Simulation summary

a search for surface states (r²SCAN+rVV10) predicts that BaCu2SnS4 [P3121] (remark: may differ on a face or cut of like energy) has a calculated energy depth to which empty surface states extend into the bandgap of 0.00 eV, a calculated band gap narrowing due to occupied surface states of 0.00 eV and a calculated combined extension of occupied and unoccupied surface states into the gap of 0.00 eV.
DFT (r2SCAN) predicts that Sc$_{5}$Ru$_{4}$Au [No. 123] (face: (1 1 0)) has a surface energy of the most stable (110) termination of 1.52 J/m^2 and a work function Φ of the (110) surface (lowest-energy termination) of 3.91 eV.
DFT (r2SCAN) predicts that SrZrP2 [R-3m] has a G of 55 GPa and a Young's modulus E of 134 GPa.
DFT (r2SCAN) gives AlGe [No. 14] a volume per atom of 21 Å3/atom.
DFT (r2SCAN) predicts that the (11-22) surface plane of GdNi$_{3}$AlB [No. 191] has a work function Φ of 3.8 eV.
r²SCAN, under hydrostatic pressure predicts that pyrite-type iron diselenide has a bulk modulus under hydrostatic pressure of 124 GPa.
hybrid DFT (HSE06) gives antifluorite diberyllium carbide a calculated E$_{gap}$ of 1.9 eV.
r²SCAN+rVV10 gives ZnIn$_{2}$GeN$_{4}$ [No. 121] a compression modulus of 162 GPa.
DFT (r2SCAN) gives iron disilicide [No. 225] a compression modulus of 150 GPa. In the lab, FeSi2 (Cmce) shows a bulk modulus of 243.5 GPa.
DD-r²SCANH with spin-orbit coupling gives CuIn$_{2}$PS$_{2}$ [No. 119] a calculated E$_{gap}$ of 0.9 eV.
PBEsol-1/2 gives Te2O5 [P21] an E$_{g}$^dir − E$_{g}$ (PBEsol-1/2) of 0.10 eV.
r²SCAN+rVV10 gives InTaSe$_{2}$ [No. 187] (remark: with most of the surface rearranged) a crystal elongation from the Wulff construction of 1, an ECS flatness of 1.91, an average surface energy of the equilibrium crystal shape of 0.614 J/m^2 and a formation energy E$_{f}$ of 5 nm NPs of -0.623 eV atom⁻¹.